When Er on Sn's site in tetragonal rutile SnO2 is calculated with HSE06 (remark: a lower state may be missing; a further charge may be stable; not checked against measurements), the lowest stable net charge is -1 e.

We ran HSE06 on r2SCAN+rVV10 geometries on antipolar orthorhombic (Pbca) Hf0.5Zr0.5O2 with Y on 6.25% of the cation sites and compensating vacancies on 1.56% of the O sites (clamped to the polar phase's (111) plane at -2% biaxial strain, in its own lowest orientation, one quasi-random Hf15Zr15Y2O63 cell) (remark: not checked against measurements) and found that its total energy difference with respect to the Pca2_1 ferroelectric film is -6.8 meV per formula unit.

We ran r2SCAN on Cl substituting for Si at the coincidence interface of Si-terminated NiSi2(111) with Ti-terminated TiN(111) (substituting for Si 2.7 Å from the interface plane, one solute atom per 0.88 nm², matched at 7:12 surface cells, rotated by 10.9°, TiN strained by -2.8% and -2.8%) (remark: not checked against measurements; an idealized interface, with no sites tried inside the TiN; the solute relaxes over 1 Å off that site) and found that its energy of the segregated solute minus that of the solute on a substitutional site in bulk NiSi2 is -0.78 eV.

We ran r2SCAN on InAs (indium monoarsenide) in F-43m, cubic (in tension along [100], other stresses relaxed) (remark: not checked against measurements) and found that its ε_eng at peak tensile stress is 32.5 %.

When N on O's site in a stack of amorphous SiO2 between Ru(0001) electrodes with 1.1 more O per nm² (6.9 Å from the electrode's outer plane at interface 1, in the amorphous SiO2, at a site bonded to 2 Si, 10.5×10¹³ per cm²) is calculated with LAK (remark: one site in one model; not checked against measurements), the ΔEf at the gate-electrode Fermi level, N2 and O2 molecules as references is 4.93 eV.

We ran r2SCAN-D4//ωB97X-D3(BJ) on the gas-phase dissociative electron attachment e⁻ + SnCl3(OMe) → SnCl2(OMe)⁻ + Cl (remark: not checked against measurements) and found that its minimum energy thermochemically required for the reaction at 0 K is -0.18 eV.

We ran transition-state theory on ωB97M-V//r2SCAN+rVV10 on the reaction WF6 → WF5* + F* at a full inhibitor layer of (dimethylamino)trimethylsilane (bound by SiMe3(NMe2) + H* → SiC3H9* + C2H7N; 2.8 per nm²) on a-SiO2 (4.1 OH/nm²) (1.45 nm² cell, gas at 10 Pa) (remark: not checked against measurements; from a constrained structure, not a true saddle; includes a rearrangement of the surface; one patch of a glass that a learned potential made; the slab has a lower form; with estimated vibrations) and found that its log10(k/s⁻¹) from the adsorbed state at 400 °C is 4.9.

When Al on Si's site next to interstitial O in diamond cubic Si in Fd-3m (charge -1, C1 but nearly Cs symmetry, local vibrational mode: the 2nd highest of 2) is calculated with r2SCAN, the mode kinetic energy fraction on the defect Al is 0.48, the fractional contribution to the mode kinetic energy from a Si neighbour 1.59 Å away from the O of the defect is 0.41, the mode kinetic energy fraction on the defect O is 0.08 and the tilt of the defect Al atom's oscillation direction away from ⟨111⟩ is 16 degrees.

When the O2 interstitial in melt-quenched amorphous InGaZnO4 (quench rate: 270 K/ps) (mean over sites beside voids) is calculated with r2SCAN (remark: a learned potential made the glass; not checked against measurements, and a related check on crystals missed), the correlation energy U is 0.36 eV.

When [TiF2(OH)2(H2O)2] dissolved in water (octahedral, singlet) is calculated with B3LYP-D4/C-PCM with 12 explicit outer waters, the d_avg(Ti–F) is 1.897 Å, the average Ti–O(hydroxide) bond length is 1.804 Å, the mean Ti–O(water) bond distance is 2.284 Å, the number of H-bonds donated to outer-shell waters is 6 and the number of H-bonds accepted from outer-shell waters is 4.

When the reaction OH* + imidazole → N2C3H3* + H2O on a-Al2O3 (7.2 OH/nm²) (1.11 nm² cell, gas at 10 Pa) is calculated with transition-state theory on ωB97M-V//r2SCAN+rVV10 (remark: r2SCAN+rVV10 missed its lab check on sticking probabilities; one patch of a glass that a learned potential made; other bonds change too; the slab has a lower form), the log10 of the net rate per site in s⁻¹ at 150 °C, ignoring competing reactions is -11.4, the log10 of the net rate per site in s⁻¹ at 250 °C, ignoring competing reactions is -6.1, the log10 of the net rate per site in s⁻¹ at 350 °C, ignoring competing reactions is -3.6 and the log10 of the net rate per site in s⁻¹ at 450 °C, ignoring competing reactions is -2.7.

We ran r2SCAN+rVV10 on rev-vdW-DF2 geometries on single Zn atom on freestanding monolayer 1H-TaS2 with an O_S substitutional defect in the upper face (remark: not checked against measurements; noisy, as this method makes the sheet falsely magnetic) and found that its Eb(top→bottom) through the sheet, referenced to the landing site is 2.93 eV and its Ea for penetration of the sheet from below, from the landing site is 3.21 eV.

We ran transition-state theory on optB88-vdW//r2SCAN+rVV10 on the reaction CoCp(CO)2 → Co(C5H5)(CO)* + CO* (CoCp(CO)2 = dicarbonyl(cyclopentadienyl)cobalt) on pristine Ru(0001) (1.01 nm² cell, gas at 10 Pa) (remark: r2SCAN+rVV10 missed its lab check on sticking probabilities; an upper limit; no saddle was found) and found that its log10 of the net rate per site in s⁻¹ at 150 °C, ignoring competing reactions is 4.3, its log10 of the net rate per site in s⁻¹ at 250 °C, ignoring competing reactions is 4.2, its log10 of the net rate per site in s⁻¹ at 350 °C, ignoring competing reactions is 4.2 and its log10 of the net rate per site in s⁻¹ at 450 °C, ignoring competing reactions is 4.2.

We ran a mean-field microkinetic model on RPBE//rev-vdW-DF2 (worse than guessing on published processes) on thermal ALD of NiSi on Ni/Si-terminated NiSi(111) from Ni(dmap)2, then Si3H8 (doses: 10 Pa for 2 s then 100 Pa for 10 s, with 5 s purges, dmap: 1-dimethylamino-2-propoxide) (remark: this model missed its lab check; the precursor already loosens a ligand as it lands; the model has no sink for the precursor's carbon, so any that stays limits growth; saturation is unsure, as dense layers rebuild the surface; no growth of NiSi, with solid SiO2 favoured; that may be false, as this functional puts deposition too far uphill) and found that its net GPC (Ni, 100 °C) is 0.00 atoms/nm², its net GPC (Si, 100 °C) is 0.00 atoms/nm², its net GPC (Ni, 400 °C) is 0.019 atoms/nm² and its net GPC (Si, 400 °C) is 0.037 atoms/nm².

We ran ωB97M(2)//PBE0-D3(BJ) on the gas-phase reaction [In(NH2)3]2 → 2 In(NH2)3 (remark: not checked against measurements) and found that its enthalpy change of dissociation at 298 K is 195.1 kJ mol⁻¹.

We ran harmonic transition-state theory on optB88-vdW//rev-vdW-DF2 on the reaction Nb(CH3O)4* → Nb(CH3O)3* + CH3O* on Si-terminated NbSi2(10-12) (remark: the same calculation in rev-vdW-DF2 missed its lab check on barriers; no saddle was found on the path) and found that its log10 kb (s⁻¹ per site, unit coverages) at 300 °C is 8.2.